First-principles data

When rhombohedral Ti₅AlSiC₃ (R3m, No. 160) is calculated with SevenNet-l3i5 (machine-learned potential) (remark: without LO-TO splitting), the highest-frequency Γ mode without LO–TO splitting is 679 cm^-1.
When tetragonal MoHfCN (I4̄m2, No. 119) is calculated with SevenNet-0 (machine-learned potential) (remark: without LO-TO splitting), the highest-frequency Γ mode without LO–TO splitting is 645 cm^-1.
When monoclinic Ti₂NiCu (P2₁/m, No. 11) is calculated with EAM (force field) (remark: without LO-TO splitting), the highest-frequency Γ mode without LO–TO splitting is 279 cm^-1.
We ran PBEsol on rhombohedral ordered Mg₀.₅Zn₀.₅Se (R3m, No. 160) (remark: without LO-TO splitting) and found that its highest-frequency Γ mode without LO–TO splitting is 294 cm^-1.
We ran PET-OMat-S (machine-learned potential) on rhombohedral RuTiSi₄ (R3̄m, No. 166) (remark: without LO-TO splitting) and found that its highest-frequency Γ mode without LO–TO splitting is 379 cm^-1.
We ran MACE-MPA-0+D3(BJ) (machine-learned potential) on tetragonal CdPb₃O₄ (P4mm, No. 99) (remark: without LO-TO splitting) and found that its highest-frequency Γ mode without LO–TO splitting is 493 cm^-1.
When rhombohedral Bi₂Sb₂S₃Te₃ (R3m, No. 160) is calculated with PBE+D3(BJ) (remark: without LO-TO splitting), the highest-frequency Γ mode without LO–TO splitting is 240 cm^-1.
When hexagonal Rh₃Co₃Al₂ (P6̄m2, No. 187) is calculated with SevenNet-l3i5 (machine-learned potential) (remark: without LO-TO splitting), the highest-frequency Γ mode without LO–TO splitting is 310 cm^-1.
We ran SevenNet-0 (machine-learned potential) on CSnO4 (C2) (remark: without LO-TO splitting) and found that its highest-frequency Γ mode without LO–TO splitting is 1196 cm^-1.
We ran PET-OMAD-S (machine-learned potential) on rhombohedral AuPd₄ (R3̄m, No. 166) (remark: without LO-TO splitting) and found that its highest-frequency Γ mode without LO–TO splitting is 220 cm^-1.
We ran SevenNet-0 (machine-learned potential) on orthorhombic WVSi₂ (Pmc2₁, No. 26) (remark: without LO-TO splitting) and found that its highest-frequency Γ mode without LO–TO splitting is 431 cm^-1.
When tetragonal RhCuAl₂ (P4/mmm, No. 123) is calculated with MACE-MPA-0 (machine-learned potential) (remark: without LO-TO splitting), the highest-frequency Γ mode without LO–TO splitting is 333 cm^-1.